{"compound": "ordered GeSe0.75S0.25", "space_group": "P-1, no. 2", "system": "point defect K_i, atomically ordered alloy", "method": "DD-RSH-CAM", "remark": "the guest may have taken a host atom's site; this charge state isn't settled", "r_min(K–S), charge state q = -1 [Å]": 2.94}